Computed values

compound & space group & system & theory & remark & result \\
\hline
rhombohedral Ge$_{9}$C & R3m & on the lattice of Si9C & r²SCAN+rVV10+SOC & - & calculated band gap 0.00 eV \\
Cr7Ge & Pm-3 & +0.5% biaxial strain in the (001) plane & r²SCAN & without LO-TO splitting & highest zone-center phonon frequency 327 cm⁻¹ \\
tetragonal NaAg$_{4}$Cl$_{5}$ (sodium silver chloride) & I4/mmm & +0.75% uniaxial strain along [001] & GFN1-xTB (tight binding) & - & volume 21.3 Å³ per atom \\
monoclinic CoV$_{2}$S$_{6}$ (cobalt vanadium sulfide) & C2/m & - & r²SCAN+D3(BJ) & - & net magnetic moment 0.11 μB per atom \\
cubic Ti$_{6}$PdPt intermetallic & Pm$\bar{3}$ & +2.25% biaxial strain in the (110) plane & GGA-PBEsol & - & volume 15.8 Å³ per atom \\
rhombohedral Cd$_{4}$MgSe$_{3}$Te$_{2}$ & R3m & - & B3LYP & - & calculated smallest direct gap 1.339 eV \\
moganite (silica) & - & +3% biaxial strain in the (100) plane, other dimensions held & non-SCC DFTB (tight binding) & doubtful & energy relative to the unstrained cell 2.525 meV/atom; mean in-plane stress, positive in tension 1.204 GPa \\
monoclinic BiLaO$_{2}$Se & P2$_{1}$/m & -3% uniaxial strain along [001] & MACE-MPA-0 (machine-learned potential) & - & energy relative to the unstrained cell 5.617 meV/atom; uniaxial stress, positive in tension -2.790 GPa \\